1. InAsO4 (Cmcm): r2SCAN+rVV10 largest principal effective mass of holes 5.04 m₀, energy separation between the highest and second-highest valence bands at the VBM k-point 0.47 eV, smallest splitting between the lowest and next conduction bands near the conduction band minimum 3.12 eV, smallest energy separation to the next band among states near the valence band maximum 0.25 eV
2. NaW4P5 (P6_3/mmc): PBE computed energy band gap 0.00 eV
3. BaMg2Sb2 (P-3m1): r2SCAN+rVV10 calculated density 4.44 g/cc, E_hull (compound itself excluded from the hull) -112 meV/atom, cohesive energy per atom 3.25 eV per atom; vs experimental value: density = 4.47 g/cm³ (Al2CaSi2 type, X-ray density)
4. Lu2ScPt (Pnma): a learned potential, on a structure that the potential relaxed and DFT didn't MLIP-relaxed volume (no DFT relaxation) 23.82 Å³ per atom, MLFF formation energy E_form of the MLFF-optimised structure without DFT re-optimisation -0.694 eV per atom, MLIP energy above competing phases (MLIP-relaxed structure, no DFT relaxation) 72 meV/atom